First-principles data

Formula, Case, Method, Remark, Result
perovskite polymorph of SrTiO₃, "(110) film clamped to the lattice of SrRuO3, space group Cc, pseudocubic axes a ≤ b, single domain at 0 K and fixed strain", DFT-LDA, "the same calculation in r2SCAN+rVV10 missed its lab check; a very soft mode makes the permittivity uncertain normal to the film; functionals disagree over twofold along one direction; functionals disagree on how polar it is; the cell is polar, so this may be a frozen ferroelectric's response; omits the quantum motion that keeps real SrTiO3 non-polar", mean static relative permittivity 980; static dielectric constant perpendicular to the film 1450; static k-value in the a direction 1150; static κ along the b axis 1150; c-axis static dielectric constant 650
polar o-ZrO₂ with 12.5% of the cations replaced by Ti, "(111) film, in-plane biaxial strain +2%, a single quasi-random Zr₂₈Ti₄O₆₄ configuration", r2SCAN meta-GGA, not checked against measurements; the polar phase is strongly distorted, "⟨ε^S⟩, static relative permittivity 36.8; static relative permittivity ε_r along the film normal at constant strain 40.5; ε_∞ (mean) 5.14; ε_aa(0) at fixed strain, a being the long axis 22.7; b-axis static k value at fixed strain 40.1; static dielectric constant parallel to the polarization axis c at constant strain 47.6"
polar o-ZrO₂ with 3.12% of the cations replaced by Ce, "stress-free, Zr₃₁CeO₆₄ SQS supercell, one configuration", r2SCAN meta-GGA, -, "⟨ε^S⟩, static relative permittivity 26.5; ε_aa(0) at fixed strain, a being the long axis 22.4; b-axis static k value at fixed strain 28.6; static dielectric constant parallel to the polarization axis c at constant strain 28.6"
Ca-alloyed BaTiO₃ perovskite with 1 Ca on the Ba sublattice per 8 formula units, "stress-free, space group Cm, pseudocubic axes a ≤ b ≤ c, single domain at 0 K and fixed strain", DFT-LDA, "the same calculation in r2SCAN+rVV10 missed its lab check; functionals disagree over twofold along one direction; functionals give different space groups; the cell is polar, so this may be a frozen ferroelectric's response", mean static relative permittivity 260; static k-value in the a direction 365; static κ along the b axis 365; c-axis static dielectric constant 49.5
P21/c ZrO₂, "polar-phase (101) in-plane lattice, ε_∥ = -3%, this phase in its lowest-energy epitaxial orientation", GGA-PBEsol, not checked against measurements; the monoclinic phase is strongly distorted, "⟨ε^S⟩, static relative permittivity 25.0; static permittivity normal to the film (at fixed strain, with its long axis at about 45° to the film's normal, its twofold axis in the film's plane and the normal within its acute angle) 22.7; ε_∞ (mean) 5.31; lowest principal clamped static permittivity ε^S 18.4; middle principal static relative permittivity at fixed strain 22.7; greatest principal value of the static relative permittivity tensor at zero strain change 33.8"
"oxygen-deficient monoclinic ZrO₂ (P21/c) with Y at a cation fraction of 6.25%, compensating vacancies at 1.56% of the oxygen positions and plane-by-plane dopant filling of contiguous cation planes normal to the polar cell's b axis", "Zr₃₀Y₂O₆₃ supercell, zero stress", r2SCAN+rVV10, -, "⟨ε^S⟩, static relative permittivity 19.5; ε_∞ (mean) 4.80; lowest principal clamped static permittivity ε^S 16.2; middle principal static relative permittivity at fixed strain 20.5; greatest principal value of the static relative permittivity tensor at zero strain change 21.9"
polar orthorhombic Hf₀.₅Zr₀.₅O₂ (space group 29) with cation-site Ca at 3.12% and compensating O vacancies on 1.56% of the O sublattice, "(001) film, in-plane biaxial strain +2%, a single quasi-random Zr₁₆Hf₁₅CaO₆₃ configuration", r2SCAN meta-GGA, not checked against measurements, "⟨ε^S⟩, static relative permittivity 26.5; static relative permittivity ε_r along the film normal at constant strain 28.0; ε_∞ (mean) 4.79; ε_aa(0) at fixed strain, a being the long axis 21.6; b-axis static k value at fixed strain 30.0; static dielectric constant parallel to the polarization axis c at constant strain 28.0"
"O-deficient, Lu-doped monoclinic HfO₂ (P21/c), 12.5% of cation sites holding Lu and 3.12% of O sites empty for charge neutrality", "stress-free, Hf₂₈Lu₄O₆₂ SQS supercell, one configuration", GGA-PBEsol, -, "⟨ε^S⟩, static relative permittivity 17.4; lowest principal clamped static permittivity ε^S 14.8; middle principal static relative permittivity at fixed strain 17.8; greatest principal value of the static relative permittivity tensor at zero strain change 19.4"
"Sc-doped t-Hf₀.₅Zr₀.₅O₂ (P42/nmc) with 6.25% cation substitution, 1.56% charge-compensating and 3.12% uncompensated O vacancies per O site", "stress-free, Hf₁₅Zr₁₅Sc₂O₆₁ SQS supercell, one configuration", r2SCAN meta-GGA, "the same calculation in r2SCAN+rVV10 missed its lab check; the tetragonal cell is distorted, and is tetragonal only on average", "⟨ε^S⟩, static relative permittivity 48.8; lowest principal clamped static permittivity ε^S 20.0; middle principal static relative permittivity at fixed strain 44.1; greatest principal value of the static relative permittivity tensor at zero strain change 82.2"
polar orthorhombic ZrO₂ (space group 29) with cation-site Al at 6.25% and compensating O vacancies on 1.56% of the O sublattice, "(111) film, in-plane biaxial strain -1%, a single quasi-random Zr₃₀Al₂O₆₃ configuration", GGA-PBEsol, not checked against measurements, "⟨ε^S⟩, static relative permittivity 37.3; static relative permittivity ε_r along the film normal at constant strain 36.9; ε_∞ (mean) 5.38; ε_aa(0) at fixed strain, a being the long axis 21.9; b-axis static k value at fixed strain 29.8; static dielectric constant parallel to the polarization axis c at constant strain 60.2"
monoclinic (P21/c) ZrO2 with Y on 6.25% of the cation sites and Ta on 6.25% of the cation sites, "stress-free, one quasi-random Zr28Y2Ta2O64 cell", HSE06 hybrid DFT, -, "⟨ε^S⟩, static relative permittivity 19.7; lowest principal clamped static permittivity ε^S 16.4; middle principal static relative permittivity at fixed strain 20.5; greatest principal value of the static relative permittivity tensor at zero strain change 22.2"
perovskite polymorph of KNbO₃, "film with -3% equibiaxial strain in the (001) plane, P4mm symmetry, axes a_pc ≤ b_pc, monodomain, cell fully clamped, 0 K", GGA-PBEsol, "the same calculation in r2SCAN+rVV10 missed its lab check; the cell is polar, so this may be a frozen ferroelectric's response", mean static relative permittivity 71.0; static dielectric constant perpendicular to the film 12.0; static k-value in the a direction 101; static κ along the b axis 101; c-axis static dielectric constant 12.0
polar orthorhombic Hf₀.₅Zr₀.₅O₂ (space group 29) with cation-site Gd at 18.8% and compensating O vacancies on 4.69% of the O sublattice, "stress-free, Hf₁₃Zr₁₃Gd₆O₆₁ SQS supercell, one configuration", HSE06 hybrid DFT, the polar phase is strongly distorted; a more distorted form of the stress-free polar phase is lower, "⟨ε^S⟩, static relative permittivity 24.4; ε_aa(0) at fixed strain, a being the long axis 21.0; b-axis static k value at fixed strain 23.9; static dielectric constant parallel to the polarization axis c at constant strain 28.3"
"O-deficient, Mn-doped monoclinic ZrO₂ (P21/c), 3.12% of cation sites holding Mn and 1.56% of O sites empty for charge neutrality", "stress-free, Zr₃₁MnO₆₃ SQS supercell, one configuration", GGA-PBEsol, -, "⟨ε^S⟩, static relative permittivity 20.4; lowest principal clamped static permittivity ε^S 17.1; middle principal static relative permittivity at fixed strain 21.3; greatest principal value of the static relative permittivity tensor at zero strain change 22.8"
"Sn-doped t-Hf₀.₅Zr₀.₅O₂ (P42/nmc, 12.5% Sn on cation sites)", "stress-free, Hf₁₄Zr₁₄Sn₄O₆₄ SQS supercell, one configuration", r2SCAN+rVV10, this method missed its lab check, "⟨ε^S⟩, static relative permittivity 49.1; lowest principal clamped static permittivity ε^S 17.3; middle principal static relative permittivity at fixed strain 61.1; greatest principal value of the static relative permittivity tensor at zero strain change 68.9"
"La-doped, O-deficient tetragonal ZrO₂ (P42/nmc) with La on 6.25% of cation sites and compensating vacancies on 1.56% of O sites", "stress-free, Zr₃₀La₂O₆₃ SQS supercell, one configuration", r2SCAN meta-GGA, the same calculation in r2SCAN+rVV10 missed its lab check, "⟨ε^S⟩, static relative permittivity 64.6; lowest principal clamped static permittivity ε^S 20.9; middle principal static relative permittivity at fixed strain 77.5; greatest principal value of the static relative permittivity tensor at zero strain change 95.4"
polar o-ZrO₂ with 6.25% of the cations replaced by Ge, "(111) film, in-plane biaxial strain +1%, a single quasi-random Zr₃₀Ge₂O₆₄ configuration", GGA-PBEsol, not checked against measurements, "⟨ε^S⟩, static relative permittivity 28.8; static relative permittivity ε_r along the film normal at constant strain 29.5; ε_∞ (mean) 5.45; ε_aa(0) at fixed strain, a being the long axis 21.9; b-axis static k value at fixed strain 31.9; static dielectric constant parallel to the polarization axis c at constant strain 32.7"
P21/c HfO₂, "polar-phase (111) in-plane lattice, ε_∥ = 0%, this phase in its lowest-energy epitaxial orientation", DFT-LDA, not checked against measurements; the monoclinic phase is strongly distorted, "⟨ε^S⟩, static relative permittivity 22.4; low-frequency clamped dielectric constant normal to the film, long axis at about 55° and twofold axis at about 55° to the normal, normal within its acute angle 19.6; ε_∞ (mean) 4.96; lowest principal clamped static permittivity ε^S 15.2; middle principal static relative permittivity at fixed strain 21.3; greatest principal value of the static relative permittivity tensor at zero strain change 30.6"
tetragonal P42/nmc Hf₀.₅Zr₀.₅O₂ with N occupying 9.38% of anion sites and compensating V_O on 4.69% of O sites, "stress-free, Hf₁₆Zr₁₆O₅₅N₆ SQS supercell, one configuration", DFT-LDA, the same calculation in r2SCAN+rVV10 missed its lab check, "⟨ε^S⟩, static relative permittivity 33.5; lowest principal clamped static permittivity ε^S 24.4; middle principal static relative permittivity at fixed strain 32.8; greatest principal value of the static relative permittivity tensor at zero strain change 43.3"
"Dy-doped, O-deficient anatase TiO₂ (2 Dy_Ti + 1 V_O in 16 f.u.)", "lowest arrangement found, stress-free, space group Pm, the ideal anatase cell's axes a ≤ b, single domain at 0 K and fixed strain", DFT-LDA, "the same calculation in r2SCAN+rVV10 missed its lab check; the anatase cell is probably only metastable; a very soft mode makes the permittivity uncertain along one axis; functionals disagree on whether it's polar; the cell is polar, so this may be a frozen ferroelectric's response", mean static relative permittivity 65.8; static k-value in the a direction 131; static κ along the b axis 42.7; c-axis static dielectric constant 23.2
tetragonal (P42/nmc) Hf0.5Zr0.5O2 with Y on 18.8% of the cation sites and compensating vacancies on 4.69% of the O sites, "stress-free, one quasi-random Hf13Zr13Y6O61 cell", r2SCAN meta-GGA, "the same calculation in r2SCAN+rVV10 missed its lab check; the tetragonal cell is distorted, and is tetragonal only on average; nearer to cubic than to tetragonal", "⟨ε^S⟩, static relative permittivity 30.7; lowest principal clamped static permittivity ε^S 27.0; middle principal static relative permittivity at fixed strain 27.4; greatest principal value of the static relative permittivity tensor at zero strain change 37.6"
polar orthorhombic (Pca21) HfO2 with Y on 3.12% of the cation sites and Ta on 3.12% of the cation sites, "stress-free, one quasi-random Hf30YTaO64 cell", HSE06 hybrid DFT, -, "⟨ε^S⟩, static relative permittivity 21.2; ε_aa(0) at fixed strain, a being the long axis 18.7; b-axis static k value at fixed strain 23.0; static dielectric constant parallel to the polarization axis c at constant strain 21.8"
tetragonal (P42/nmc) Hf₀.₅Zr₀.₅O₂ co-doped with 12.5 at.% Ga and 12.5 at.% Ta (cation basis), "stress-free, Hf₁₂Zr₁₂Ga₄Ta₄O₆₄ SQS supercell, one configuration", r2SCAN meta-GGA, "the same calculation in r2SCAN+rVV10 missed its lab check; the tetragonal cell is distorted, and is tetragonal only on average; the cell is held, and may deform if free; linear only in small fields", "⟨ε^S⟩, static relative permittivity 44.5; lowest principal clamped static permittivity ε^S 18.2; middle principal static relative permittivity at fixed strain 46.5; greatest principal value of the static relative permittivity tensor at zero strain change 68.8"
Si-doped rutile TiO₂ (1 Si replacing Ti in 8 formula units), "monodomain epitaxial (110) film, misfit strain 0%, C2/m symmetry, a ≤ b in the ideal rutile setting, at 0 K and constant strain", r2SCAN+rVV10 with PBEsol's Born charges and ε∞, this method missed its lab check; for one orientation of the dopants; undoped rutile TiO2 comes out much too soft, mean static relative permittivity 96.2; static dielectric constant perpendicular to the film 78.2; static k-value in the a direction 85.0; static κ along the b axis 85.0; c-axis static dielectric constant 118